DFT results

- NiNbTa [Fddd, no. 70], (100) slab, 6.3 Å slab: r²SCAN+SOC (remark: doubtful: it includes the strain energy of another functional's geometry) specific surface energy 2.62 J/m^2
- InPtU [P-62m, no. 189], (10-10) slab, 12.6 Å slab: LDA (remark: doubtful) WF 3.57 eV
- MoNb2TaS8 [Cm, no. 8]: mTASK mean density of states in a window of roughly ±0.4 eV centred on E_F 0.475 states/eV per atom
- Na2K2SSe [P4mm, no. 99], As atom occupying a S lattice site (As_S), on 1 of 4 sublattice sites: r²SCAN+rVV10 substitution energy 3.29 eV
- Ni7Mo [P-6m2, no. 187], neutral Mo-on-Ni antisite (Mo_Ni) (site 3 of 3), periodic cell with 24 atoms: PBEsol mean density of states in a window of roughly ±0.4 eV centred on E_F 1.306 states/eV per atom
- Ta3In [P4/mmm], (110) surface, 7.2 Å film: BLYP (remark: doubtful: it includes the strain energy of another functional's geometry) specific surface energy 1.42 J/m^2
- CaB2N3H13 [P21/c, no. 14]: r²SCAN+D3(BJ) formation energy -0.48 eV/atom
- NbW4S8Se2 [Cm]: r²SCAN+rVV10 cell length a 27.26 angstrom, lattice constant b 3.239 angstrom, c-axis length 6.491 angstrom, calculated density 7.318 g/cm^3, average nearest-neighbor distance ⟨d_NN⟩ 2.424 angstrom, β (conventional cell) 100.2 °
- Hg19Cs5 [I4/m, no. 87], Al atom occupying a Hg lattice site (Al_Hg) (4-fold site), on 1 of 19 sublattice sites: r2SCAN substitution energy 0.97 eV
- ZrZn2Sb [I-4m2], (100) surface, 6.0 Å film: r2SCAN specific surface energy 1.24 J/m^2
- CoMn3 [P63/mmc, no. 194], (0001) slab, 5.8 Å slab: r2SCAN average nearest-neighbor distance ⟨d_NN⟩ 2.440 angstrom, z_max − z_min of the slab's atomic positions 4.809 angstrom, min. internuclear distance 2.430 angstrom
- Cr3Si-type AlMo3, In atom occupying an Al lattice site (In_Al), 25% In substitution: r2SCAN mean density of states in a window of roughly ±0.4 eV centred on E_F 0.448 states/eV per atom